Simulation summary

| compound | symmetry | system | method | band gap of the r2SCAN+U starting point for G0W0 [eV] |
|---|---|---|---|---|
| LiNi3O4 | C2/m, No. 12 | start: r²SCAN+U | DFT (r2SCAN+U) | 0.21 |
| Mg3NiO4 | R-3m, No. 166 | start: r²SCAN+U | DFT (r2SCAN+U) | 4.12 |